ordered Mg$_{0.5}$Zn$_{0.5}$Se (space group P-4m2), Na$_\text{Zn}$ center, alloy with an ordered atomic arrangement by r²SCAN+rVV10 with HSE06 band edges (remark: such peaks were too low in GaN; this method missed its lab check on levels) → emission peak if radiative (electron capture at charge 0) 1.82 eV
Al$_{7}$BN$_{8}$ (space group Cm), Sc$_\text{Al}$ center, atomically ordered alloy, substitution at the 4b Wyckoff site, 4 neighbouring N atoms, average site–N distance 1.90 Å by r²SCAN with HSE06 band edges (remark: such peaks were too low in GaN) → emission peak if radiative (hole capture at charge -1) 3.34 eV
antimonselite (Sb$_{2}$Se$_{3}$), Sn$_\text{Se}$ center, at the 4c position, 3 × Sb at ⟨d⟩ = 2.87 Å by r²SCAN+rVV10 with HSE06 band edges (remark: such peaks were too low in GaN) → emission peak if radiative (hole capture at charge +3) 0.38 eV
stibnite (Sb$_{2}$S$_{3}$), Nb$_\text{Sb}$ center, at the 4c position, 5 × S at ⟨d⟩ = 2.70 Å by r²SCAN+rVV10 with HSE06 band edges (remark: such peaks were too low in GaN) → emission peak if radiative (hole capture at charge +1) 0.78 eV
rutile GeO$_{2}$ (space group P4$_{2}$/mnm), Cu$_\text{i}$ center by r²SCAN with HSE06 band edges (remark: a lower state may be missing; such peaks were too low in GaN) → emission peak if radiative (hole capture at charge +1) 0.88 eV
Zn2SnO4 (space group P4122), Ir on Zn's site, on the 4a site with 6 O neighbours at a mean 2.13 Å by r²SCAN with HSE06 band edges (remark: such peaks were too low in GaN) → emission peak if radiative (electron capture at charge +2) 1.11 eV
InAl7N8 (space group Cm), Ba on In's site, an ordered alloy by r²SCAN with HSE06 band edges + a polaron self-interaction correction (remark: such peaks were too low in GaN; this method missed its lab check on levels) → emission peak if radiative (electron capture at charge 0) 1.79 eV
Si2CN4 (space group Aea2), Er on C's site by r²SCAN with HSE06 band edges (remark: the carriers may be the host's own; such peaks were too low in GaN; this method missed its lab check on levels) → emission peak if radiative (electron capture at charge 0) 1.71 eV
YAG (Al$_{5}$Y$_{3}$O$_{12}$) (space group Ia-3d), Pd$_\text{Y}$ center by r²SCAN with HSE06 band edges (remark: such peaks were too low in GaN) → emission peak if radiative (electron capture at charge 0) 2.43 eV
2H-MoTe$_{2}$ (space group P6$_{3}$/mmc), Rh$_\text{Mo}$ center by r²SCAN+rVV10 with HSE06 band edges (remark: such peaks were too low in GaN) → emission peak if radiative (electron capture at charge +1) 0.61 eV
ferroelectric TaLiO$_{3}$, Nb$_\text{Li}$ center by r²SCAN with HSE06 band edges (remark: an unsure finite-size correction; such peaks were too low in GaN) → emission peak if radiative (hole capture at charge +3) 2.69 eV
BN (space group F-43m), interstitial Ta by r²SCAN with HSE06 band edges (remark: a lower state may be missing; an unsure finite-size correction; the guest may have taken a host atom's site; such peaks were too low in GaN) → emission peak if radiative (electron capture at charge +3) 3.06 eV
cristobalite-like GeSe2 (space group I-42d), interstitial Fe by r²SCAN+rVV10 with HSE06 band edges (remark: a lower state may be missing; such peaks were too low in GaN) → emission peak if radiative (hole capture at charge -1) 1.00 eV
ordered Hf$_{0.5}$Zr$_{0.5}$O$_{2}$ (space group P2$_{1}$), Ca$_\text{Zr}$ center, alloy with an ordered atomic arrangement by r²SCAN with HSE06 band edges + a polaron self-interaction correction (remark: a charge may not be stable; such peaks were too low in GaN) → emission peak if radiative (electron capture at charge -1) 3.55 eV
cubic La$_{2}$O$_{3}$ (space group Ia-3), Pb$_\text{La}$ center, lattice site of multiplicity 8 and Wyckoff letter a, bonded to 6 O, bond lengths averaging 2.45 Å by r²SCAN with HSE06 band edges (remark: such peaks were too low in GaN; this method missed its lab check on levels) → emission peak if radiative (electron capture at charge +1) 1.38 eV
WO$_{3}$ (space group P2$_{1}$/c), vanadium incorporated on the tungsten sublattice by r²SCAN with HSE06 band edges (remark: such peaks were too low in GaN; this method missed its lab check on levels) → emission peak if radiative (electron capture at charge 0) 1.84 eV